DFT results

[rev-vdW-DF2] decomposition of chemisorbed or physisorbed CH₂CCH to surface-bound CH₂CC and H on Al/Ir-terminated IrAl(110) (remark: not checked against measurements): reaction energy for separately adsorbed reactants and products = 0.57 eV